LiCu2P (Fm-3m) / r2SCAN / calculated band gap 0.00 eV
Th2Al2C3 (C2/m) / PBEsol / calculated band gap 0.00 eV
Ta2SeS3 (P-3m1) / r2SCAN / calculated band gap 0.00 eV
GaGe2Br4F3 (P-6m2) / rev-vdW-DF2 / calculated band gap 0.00 eV